La3PTe2 (C2/m, monoclinic) was studied in r²SCAN, from the optical spectrum, where its free-carrier plasma frequency ωp equals 3.16 eV. Within DFT-r2SCAN, the Au3Cd5Rb(112) surface (Cmcm, orthorhombic) is found to have a surface energy of 0.6 J/m^2.